Simulation summary

r²SCAN+rVV10 gives the H2 adsorption complex on fully NH-terminated TiN(111), the NH sitting in the following N layer positions (associative (non-dissociative) adsorption at 1.08 nm⁻²) (remark: an idealized termination) a smallest interatomic distance between non-bonded adsorbate H and surface Ti atoms of 3.55 Å and a largest H-H bond length change upon adsorption of 0.004 Å.